Tl<sub>2</sub>Mn<sub>3</sub>Cl<sub>8</sub> [C2/m, monoclinic] was studied in r²SCAN+U+rVV10 (remark: without LO-TO splitting), where its highest phonon wavenumber at q = 0 (without LO–TO splitting) equals 251 cm-1. Within PBEsol + spin-orbit coupling, ThNi2B2C [I4/mmm] is found to have a resistivity temperature coefficient α at 300 K of 0.41 % per K, a 77 K resistivity of 2.9 μΩ cm, a 8 nm wire resistivity at 300 K along the best of three axes of 28 μΩ cm, a current-weighted electron mean free path at 300 K of 4.4 nm, a τ<sub>Drude</sub> (300 K) of 8.2 fs and an electronic part of the thermal conductivity at 300 K derived from the electrical resistivity via the W–F law of 32 W/m-K. Within r²SCAN + spin-orbit coupling, CB electrons in CaBi<sub>2</sub>O<sub>4</sub> [C2/c, monoclinic] is found to have a 900 K Seebeck coefficient when doped to 1e+18 carriers per cubic centimeter of -698 μV/K, a 900 K Seebeck coefficient when doped to 1e+19 carriers per cubic centimeter of -499 μV/K, a 900 K Seebeck coefficient when doped to 1e+20 carriers per cubic centimeter of -302 μV/K and a 900 K Seebeck coefficient when doped to 1e+21 carriers per cubic centimeter of -105 μV/K. YAuSe2 [Pmn21] was studied in r²SCAN, where its index of refraction for a-polarized light equals 2.782, its refractive index for light polarized along the b axis equals 3.062 and its refractive index for polarisation parallel to the c-axis equals 2.911. Within r²SCAN, CuRu<sub>3</sub>O<sub>12</sub> [R3c, rhombohedral] (remark: without LO-TO splitting) is found to have a highest phonon wavenumber at q = 0 (without LO–TO splitting) of 971 cm-1. Within r²SCAN, Bi<sub>4</sub>Ir<sub>6</sub>O<sub>19</sub> [I23, cubic] is found to have a net spin moment of 0.06 Bohr magnetons per atom. Within HSE06 + spin-orbit coupling, Ba<sub>2</sub>Cu<sub>2</sub>ZrS<sub>5</sub> [C2/m, monoclinic] is found to have a n<sub>i</sub> at 600 K of 6.8e+15 per cm³ and a n<sub>i</sub> at 900 K of 3.4e+17 per cm³. Within r²SCAN+rVV10, CH5FO4PSc [P212121] is found to have a maximum phonon frequency of 3665 cm-1, a frequency of the highest longitudinal optical (LO) mode at the Γ point of 3665 cm-1, an average phonon frequency ⟨ω⟩ of 913 cm-1, a first-moment Debye temperature of 1752 K, a width of the widest forbidden frequency range between phonon bands of 1376 cm-1 and a zero-point vibrational energy of 169.8 meV per atom. Within r²SCAN+rVV10, K<sub>6</sub>Na<sub>3</sub>AlSb<sub>4</sub> [P6<sub>3</sub>/mmc, hexagonal] is found to have an average phonon frequency of the K atoms of 102 cm-1, an average phonon frequency of the Na atoms of 131 cm-1, an average phonon frequency of the Al atoms of 259 cm-1 and an average phonon frequency of the Sb atoms of 82 cm-1. BaS3 [P21212] was studied in r²SCAN+rVV10 and r²SCAN, where its C44 equals 16.4 GPa, its C55 equals 17.8 GPa and its C66 equals 20.3 GPa. CB electrons in K<sub>6</sub>Si<sub>2</sub>O<sub>7</sub> [P2<sub>1</sub>/c, monoclinic] was studied in HSE06 + spin-orbit coupling, where its maximum power factor per unit relaxation time (PF/τ) at 300 K equals 2.9 ×10¹⁰ W/(m K² s), its maximum power factor per unit relaxation time (PF/τ) at 600 K equals 8.0 ×10¹⁰ W/(m K² s) and its maximum power factor per unit relaxation time (PF/τ) at 900 K equals 15 ×10¹⁰ W/(m K² s). Within r²SCAN + spin-orbit coupling, La<sub>3</sub>SnO<sub>6</sub> [Cmc2<sub>1</sub>, orthorhombic] (remark: The undoped crystal's own electrons and holes change the coefficient by 10 μV/K or more up to 10²⁰ per cm³ at 300 K, up to 10²⁰ at 600 K and up to 10²¹ at 900 K, and the second set's often at heavier doping and lower temperature too. Those values, of which some even have their sign reversed, hang on the gap, and on giving electrons and holes the same relaxation time. r2SCAN can close a real gap. HSE06 gives these bands no gap) is found to have an intrinsic c-axis thermopower at 300 K of 0 μV/K, an intrinsic c-axis thermopower at 600 K of 1 μV/K and an intrinsic c-axis thermopower at 900 K of 1 μV/K.